DFT results

formula  space group  functional  atomic volume [Å³ per atom]
CsCuF4  I4/mcm, tetragonal  r2SCAN+rVV10  18.6